First-principles data

With HSE06, we obtain for MgSn5S6 (C2/m) a D_calc of 4.696 g/cm3, an avg. NN distance rNN of 2.688 angstrom, a lattice parameter along the a axis of 7.103 angstrom, a cell parameter along the b axis of 12.04 angstrom, a cell parameter along the c axis of 7.077 angstrom and a lattice angle β of the conventional cell of 108.8 deg.

Calculations on VZnBi (I4/mmm) with r2SCAN yield a D_calc of 9.441 g/cm3, an avg. NN distance rNN of 2.747 angstrom, a lattice parameter along the a axis of 4.104 angstrom, a cell parameter along the c axis of 13.59 angstrom and a ⟨d⟩ from the V site to its 12 NNs of 2.830 angstrom.

With r2SCAN, we obtain for BaSrLi2Sb2 (P-3m1) a D_calc of 4.439 g/cm3, an avg. NN distance rNN of 3.053 angstrom, a lattice parameter along the a axis of 4.868 angstrom, a cell parameter along the c axis of 8.793 angstrom and a ⟨d⟩ from the Li site to its 3 NNs of 2.813 angstrom.

Calculations on Ru5InAl4 (P4/mmm) with PBEsol yield a D_calc of 8.749 g/cm3, an avg. NN distance rNN of 2.601 angstrom, a lattice parameter along the a axis of 3.011 angstrom, a cell parameter along the c axis of 15.24 angstrom and an average distance from the Ru site to its first coordination shell of 2.695 angstrom.

With PBEsol, we obtain for rock-salt RbF (Fm-3m) (+2% uniaxial strain along [110]) a D_calc of 3.906 g/cm3, an avg. NN distance rNN of 2.797 angstrom, a shortest F nearest-neighbour distance of 2.797 angstrom, a maximum first-shell bond length around fluorine of 2.818 angstrom and a mean transverse strain ε_trans of -0.603 %. As measured, unstrained RbF (halite type, Fm-3m) has a density of 3.86 g/cm³.

With PBEsol, we obtain for MgZn3Te4 (P-43m) a D_calc of 5.178 g/cm3, an avg. NN distance rNN of 2.657 angstrom, a lattice parameter along the a axis of 6.166 angstrom and a ⟨d⟩ from the Zn site to its 4 NNs of 2.643 angstrom.

Calculations on Sc4Bi3Se (Pm-3m) (Immm order with 50% unlike pairs) with r2SCAN yield a D_calc of 7.157 g/cm3, an avg. NN distance rNN of 2.951 angstrom and a lattice parameter along the a axis of 5.901 angstrom.

With r2SCAN+D3(BJ), we obtain for Sn3SSe3Te2 (P3m1) a D_calc of 5.857 g/cm3, an avg. NN distance rNN of 2.751 angstrom, a lattice parameter along the a axis of 3.885 angstrom, a cell parameter along the c axis of 19.09 angstrom and a ⟨d⟩ from the Sn site to its 6 NNs of 2.774 angstrom.

Calculations on CrOF2 (P4/mmm) with r2SCAN (remark: not the ground state) yield a D_calc of 3.403 g/cm3, an avg. NN distance rNN of 1.841 angstrom, a lattice parameter along the a axis of 3.819 angstrom, a cell parameter along the c axis of 3.545 angstrom and a ⟨d⟩ from the Cr site to its 6 NNs of 1.864 angstrom.

Calculations on Pt5NiAs (P4/mmm) with PBEsol yield a D_calc of 17.31 g/cm3, an avg. NN distance rNN of 2.590 angstrom, a lattice parameter along the a axis of 3.850 angstrom, a cell parameter along the c axis of 7.179 angstrom and a ⟨d⟩ from the As site to its 8 NNs of 2.536 angstrom.

Calculations on K3Au2Br5 (I4/mmm) with r2SCAN yield a D_calc of 5.002 g/cm3, an avg. NN distance rNN of 2.915 angstrom, a lattice parameter along the a axis of 4.481 angstrom, a cell parameter along the c axis of 30.11 angstrom and a ⟨d⟩ from the Au site to its 6 NNs of 3.058 angstrom.

Calculations on MoReIrGe (F-43m) with r2SCAN yield a D_calc of 15.38 g/cm3, an avg. NN distance rNN of 2.677 angstrom, a lattice parameter along the a axis of 6.182 angstrom and a ⟨d⟩ from the Re site to its 8 NNs of 2.677 angstrom.

With PBEsol, we obtain for Li2SnO3 (Cmc21) a D_calc of 4.186 g/cm3, an avg. NN distance rNN of 1.943 angstrom, a lattice parameter along the a axis of 10.05 angstrom, a cell parameter along the b axis of 5.601 angstrom, a cell parameter along the c axis of 5.088 angstrom and a ⟨d⟩ from the Sn site to its 4 NNs of 1.979 angstrom. As measured, Li2SnO3 (β, C2/c) has a density of 4.98 g/cm³ (single crystal, X-ray density, X-ray diffraction).

Calculations on MoPt3S8 (C2/m) with r2SCAN+rVV10 yield a D_calc of 6.887 g/cm3, an avg. NN distance rNN of 2.394 angstrom, a lattice parameter along the a axis of 21.85 angstrom, a cell parameter along the b axis of 3.486 angstrom, a cell parameter along the c axis of 6.171 angstrom and a lattice angle β of the conventional cell of 105.8 deg.

With PBEsol, we obtain for Co3Pd (Pmmn) a D_calc of 10.16 g/cm3, an avg. NN distance rNN of 2.470 angstrom, a lattice parameter along the a axis of 4.080 angstrom, a cell parameter along the b axis of 5.099 angstrom, a cell parameter along the c axis of 4.450 angstrom and a ⟨d⟩ from the Pd site to its 12 NNs of 2.555 angstrom.

With PBEsol, we obtain for YScOS2 (P4/nmm) a D_calc of 3.916 g/cm3, an avg. NN distance rNN of 2.344 angstrom, a lattice parameter along the a axis of 3.724 angstrom, a cell parameter along the c axis of 13.09 angstrom and a ⟨d⟩ from the Y site to its 4 NNs of 2.196 angstrom.

With r2SCAN, we obtain for Cs2BaClI3 (Immm) a D_calc of 3.455 g/cm3, an avg. NN distance rNN of 3.376 angstrom, a lattice parameter along the a axis of 5.909 angstrom, a cell parameter along the b axis of 6.656 angstrom, a cell parameter along the c axis of 20.02 angstrom and a ⟨d⟩ from the Ba site to its 2 NNs of 2.955 angstrom.

Calculations on Mn2Pt2PdNi (P4mm) with PBEsol yield a D_calc of 13.44 g/cm3, an avg. NN distance rNN of 2.624 angstrom, a lattice parameter along the a axis of 2.807 angstrom, a cell parameter along the c axis of 10.44 angstrom and a ⟨d⟩ from the Mn site to its 12 NNs of 2.710 angstrom.

Calculations on Zr2TiCo3Cu6 (Cmcm) with r2SCAN yield a D_calc of 8.427 g/cm3, an avg. NN distance rNN of 2.470 angstrom, a lattice parameter along the a axis of 8.217 angstrom, a cell parameter along the b axis of 15.01 angstrom and a cell parameter along the c axis of 5.040 angstrom.

With r2SCAN, we obtain for Pt3CuSn6 (R-3m) a D_calc of 10.50 g/cm3, an avg. NN distance rNN of 2.707 angstrom, a lattice parameter along the a axis of 4.413 angstrom, a cell parameter along the c axis of 38.27 angstrom and an average distance from the Sn site to its first coordination shell of 3.002 angstrom.

Calculations on LiGe2P3 (Cc) with r2SCAN yield a D_calc of 3.359 g/cm3, an avg. NN distance rNN of 2.314 angstrom, a lattice parameter along the a axis of 6.640 angstrom, a cell parameter along the b axis of 11.73 angstrom, a cell parameter along the c axis of 6.555 angstrom and a lattice angle β of the conventional cell of 108.2 deg.

With r2SCAN, we obtain for In2Al3As4Sb (Imm2) a D_calc of 4.642 g/cm3, an avg. NN distance rNN of 2.531 angstrom, a lattice parameter along the a axis of 4.190 angstrom, a cell parameter along the b axis of 4.208 angstrom, a cell parameter along the c axis of 29.70 angstrom and a ⟨d⟩ from the In site to its 4 NNs of 2.666 angstrom.

Calculations on Li2HgSiS2Se2 (Aem2) with HSE06 yield a D_calc of 4.266 g/cm3, an avg. NN distance rNN of 2.300 angstrom, a lattice parameter along the a axis of 8.179 angstrom, a cell parameter along the b axis of 8.208 angstrom and a cell parameter along the c axis of 10.78 angstrom.

Calculations on CoCu2In4 (R-3m) with PBEsol yield a D_calc of 8.599 g/cm3, an avg. NN distance rNN of 2.689 angstrom, a lattice parameter along the a axis of 3.127 angstrom, a cell parameter along the c axis of 44.16 angstrom and a ⟨d⟩ from the In site to its 12 NNs of 2.979 angstrom.

With r2SCAN, we obtain for BeGa2SiN4 (I-42m) a D_calc of 4.902 g/cm3, an avg. NN distance rNN of 1.810 angstrom, a lattice parameter along the a axis of 4.282 angstrom, a cell parameter along the c axis of 8.594 angstrom and a ⟨d⟩ from the Ga site to its 4 NNs of 1.928 angstrom.

Calculations on silicon with HSE06 yield a D_calc of 2.326 g/cm3, an avg. NN distance rNN of 2.353 angstrom, a lattice parameter along the a axis of 5.433 angstrom and a shortest interatomic distance involving Si of 2.353 angstrom. Experimentally, it has a density of 2.33 g/cm³ (cubic, 298 K) and a = 5.43 Å (298 K).

Calculations on Cs2BaZn2S4 (C2/m) with PBEsol yield a D_calc of 4.216 g/cm3, an avg. NN distance rNN of 2.644 angstrom, a lattice parameter along the a axis of 16.34 angstrom, a cell parameter along the b axis of 4.137 angstrom, a cell parameter along the c axis of 8.380 angstrom and a lattice angle β of the conventional cell of 113.0 deg.

Calculations on CrSiSe3 (R-3) with r2SCAN+rVV10 yield a D_calc of 4.773 g/cm3, an avg. NN distance rNN of 2.338 angstrom, a lattice parameter along the a axis of 6.246 angstrom, a cell parameter along the c axis of 19.59 angstrom and a ⟨d⟩ from the Se site to its 3 NNs of 2.486 angstrom.

Calculations on RuNiAl (Cmcm) with PBEsol yield a D_calc of 8.245 g/cm3, an avg. NN distance rNN of 2.567 angstrom, a lattice parameter along the a axis of 3.604 angstrom, a cell parameter along the b axis of 11.08 angstrom, a cell parameter along the c axis of 3.767 angstrom and a ⟨d⟩ from the Ni site to its 14 NNs of 2.750 angstrom.

With r2SCAN, we obtain for MoSn4C5 (P3m1) a D_calc of 6.779 g/cm3, an avg. NN distance rNN of 2.130 angstrom, a lattice parameter along the a axis of 3.501 angstrom, a cell parameter along the c axis of 14.55 angstrom and a ⟨d⟩ from the Mo site to its 4 NNs of 2.096 angstrom.

With HSE06, we obtain for Pb4GeSe3Te2 (R-3m) a D_calc of 7.769 g/cm3, an avg. NN distance rNN of 3.060 angstrom, a lattice parameter along the a axis of 4.375 angstrom, a cell parameter along the c axis of 53.91 angstrom and a ⟨d⟩ from the Ge site to its 6 NNs of 2.917 angstrom.

Calculations on Pt (Im-3m) with PBEsol yield a D_calc of 21.38 g/cm3, an avg. NN distance rNN of 2.700 angstrom, a lattice parameter along the a axis of 3.118 angstrom and a ⟨d⟩ from the Pt site to its 8 NNs of 2.700 angstrom. Experiment gives Pt (Fm-3m) a density of 21.45 g/cm³ (pure).